Crystal, Symmetry, Method, Smallest separation between two non-hydrogen atoms [Å]
SnSi3, P2/m, DFT-r2SCAN, 2.334